Q: What does HSE06 give for TiSnSe4 in P3m1?
A: The calculated width of the largest electronic gap close to EF is 0.739 eV and the calculated gap between the highest occupied and lowest unoccupied levels is 0.739 eV.

Q: What does optB88-vdW give for CaZn2Si2 in Imm2?
A: The electronic density of states near the Fermi level (within about 0.4 eV) is 0.241 states/eV per atom.

Task: estimate the HSE06@PBE result for a (001) film of hafnia (HfO2) (thickness ≈ 10 Å).
Answer: calculated minimum direct band gap 5.469 eV

Q: What does r2SCAN give for Sn3GeO8 in Immm?
A: The cell parameter a is 6.253 Å, the cell length b is 6.617 Å and the c-axis length is 6.634 Å.